1. Ge2Pb3Sn5 (space group Imm2, No. 44): MACE-MPA-0 (machine-learned potential) lowest optical phonon at the zone centre (negative if imaginary) 12.94 cm⁻¹
2. Ba3O8Ta2 (space group R-3m, No. 166): r²SCAN lowest optical phonon at the zone centre (negative if imaginary) -49.51 cm⁻¹, mean electronic relative permittivity 3.460, long-wavelength refractive index (mean over directions) 1.860, birefringence (extraordinary less ordinary index) 0.031
3. ordered Cd0.75Zn0.25S0.75Te0.25 (space group P3m1, No. 156), +3% biaxial strain in the (0001) plane: r²SCAN lowest optical phonon at the zone centre (negative if imaginary) 25.93 cm⁻¹
4. AlMg2Zn3 (space group R-3m, No. 166), -1.6% biaxial strain in the (0001) plane: GGA-PBEsol lowest optical phonon at the zone centre (negative if imaginary) 76.51 cm⁻¹
5. AsGaPt2Zr2 (space group I-42d, No. 122): GGA-PBEsol lowest optical phonon at the zone centre (negative if imaginary) 90.02 cm⁻¹
6. ordered Ga0.5Al0.5As0.5Sb0.5 (space group P3m1, No. 156): GGA-PBEsol lowest optical phonon at the zone centre (negative if imaginary) 46.63 cm⁻¹, mean lattice thermal conductivity at 300 K 26.37 W/(m K), lattice thermal conductivity across the c axis at 300 K 29.01 W/(m K), mean lattice thermal conductivity at 300 K with a single isotope of each element 26.87 W/(m K)
7. AuMoTi2 (space group Fm-3m, No. 225): GGA-PBEsol lowest optical phonon at the zone centre (negative if imaginary) 160.1 cm⁻¹, electron-phonon coupling constant λ 0.402, electrons' mean free path at 300 K 4.068 nm
8. CdPb2Sn2Te5 (space group Imm2, No. 44), on the lattice of MgPb2Sn2Te5: r²SCAN lowest optical phonon at the zone centre (negative if imaginary) -38.77 cm⁻¹
9. AlAsGa2Sb2 (space group Imm2, No. 44): SevenNet-0 (machine-learned potential) lowest optical phonon at the zone centre (negative if imaginary) 57.91 cm⁻¹
10. SbBr3 (antimony(III) bromide) (space group P-1, No. 2), at 4 GPa: PBEsol+D3(BJ) lowest optical phonon at the zone centre (negative if imaginary) 17.43 cm⁻¹
11. Ga2MoVZr2 (space group P-4m2, No. 115): PET-OMat-S (machine-learned potential) lowest optical phonon at the zone centre (negative if imaginary) 102.9 cm⁻¹
12. Re3Ga (space group Fm-3m): PET-OMat-S (machine-learned potential) lowest optical phonon at the zone centre (negative if imaginary) 27.87 cm⁻¹
13. C3N2V6 (space group C2/m, No. 12): PET-OMAD-S (machine-learned potential) lowest optical phonon at the zone centre (negative if imaginary) 224.6 cm⁻¹
14. ClK2LiO (space group P4/mmm, No. 123): GGA-PBEsol lowest optical phonon at the zone centre (negative if imaginary) 72.81 cm⁻¹, mean electronic relative permittivity 2.820, mean lattice thermal conductivity at 300 K 3.839 W/(m K), lattice thermal conductivity across the c axis at 300 K 1.796 W/(m K), lattice thermal conductivity along the c axis at 300 K 7.924 W/(m K), mean lattice thermal conductivity at 300 K with a single isotope of each element 3.922 W/(m K)
15. Co2ZnGe2 (space group P-3m1): GGA-PBEsol lowest optical phonon at the zone centre (negative if imaginary) 135.4 cm⁻¹
16. AgInS5Zn3 (space group P1, No. 1): r²SCAN lowest optical phonon at the zone centre (negative if imaginary) 44.88 cm⁻¹, mean electronic relative permittivity 5.780, long-wavelength refractive index (mean over directions) 2.404 [observed: AgInS5Zn3 (hexagonal): refractive index 2.31 (at 1064 nm, in the basal plane)]